Within r2SCAN-D4//PBE0-D3(BJ), the gas-phase reaction BMe2(OSiMe3) → BMe2 + OSiMe3 (remark: not checked against measurements) is found to have an enthalpy of bond dissociation at 298 K of 588.1 kJ mol⁻¹.